Task: estimate the HSE06+D3(BJ) result for a Cd substitutional on In (Cd_In) in beta-indium(II) selenide (1 in 16) (remark: doubtful).
Answer: total magnetic moment per cell 0.500 μ_B and maximum spin magnetic moment on a single atom 0.072 μ_B

Q: What does rVV10 give for a S substitutional on F (S_F) (next to 1 As) in CuAsF₅ [#15] (1 in 20) (remark: not the ground state)?
A: The total magnetic moment per cell is 3 μ_B and the maximum spin magnetic moment on a single atom is 0.711 μ_B.

Task: estimate the r2SCAN meta-GGA result for a Ni substitutional on Mg (Ni_Mg) in magnesium metasilicate post-perovskite (1 in 10).
Answer: total magnetic moment per cell 2 μ_B and maximum spin magnetic moment on a single atom 1.630 μ_B

Q: What does DFT (PBEsol) give for a neutral O monovacancy (v_O) in BaVAsO₆ [#149] (27-atom cell)?
A: The total magnetic moment per cell is 1.925 μ_B and the maximum spin magnetic moment on a single atom is 0.496 μ_B.